Task: estimate the RPBE on r2SCAN geometries result for Be on N's site in TiAlN2 (I41/amd) (an ordered alloy) (remark: not checked against measurements).
Answer: defect formation energy of dissolved Be, chemical potentials set by bulk Be and N₂ 5.96 eV

Q: What does PBEsol on r2SCAN geometries give for an In atom occupying a Ni lattice site in orthorhombic Ni₂Si (Pnma, no. 62) (the lowest of the inequivalent sites) (remark: not checked against measurements)?
A: The defect formation energy of dissolved In, chemical potentials fixed by bulk In and bulk Ni is 3.04 eV.

Task: estimate the DFT (r2SCAN) result for a Be atom occupying a Ru lattice site in tetragonal Ru₂Al₃ (I4/mmm, no. 139) (remark: not checked against measurements).
Answer: defect formation energy of dissolved Be, chemical potentials fixed by bulk Be and bulk Ru 1.97 eV

Task: estimate the DFT (r2SCAN) result for an Ir atom occupying a N lattice site in tetragonal Ti₂N (P4₂/mnm, no. 136) (rich limits set by the pure elements or spontaneous vacancies, ignoring other compounds) (remark: not checked against measurements).
Answer: Ir impurity formation energy in the Ti-rich limit, referenced to bulk Ir 2.37 eV and Ir impurity formation energy in the N-rich limit, referenced to bulk Ir 6.77 eV